Simulation summary

Within r²SCAN ΔSCF on r²SCAN+rVV10 geometries, an F atom (in C4F6; bonded to C; F-C 1.34 Å; one of 3 alike) of reacted hexafluorobutadiene (inserted into a surface Ge-Si bond) on hydrogen-passivated Si₀.₅Ge₀.₅(100)-2×1 surface (one H on each dimer atom) (coverage 0.82 × 10¹⁴ cm⁻²) (remark: not checked against measurements; one random arrangement of the alloy; other products may be lower) is found to have a core-level F 1s binding-energy shift (relative to F bonded to C in gaseous C4F6, 1.35 Å from its heavy neighbour) of -1.72 eV, an initial-state part of the F 1s shift (relative to F bonded to C in gaseous C4F6, 1.35 Å from its heavy neighbour) of -0.07 eV and a final-state (screening) part of the F 1s shift (relative to F bonded to C in gaseous C4F6, 1.35 Å from its heavy neighbour) of -1.65 eV.